* L10 FeNi (P4/mmm): revPBE (remark: doubtful: the cell and its end members may not have kept one structure) alloy formation energy referenced to the Fm-3m phases of nickel and iron -195.8 meV/atom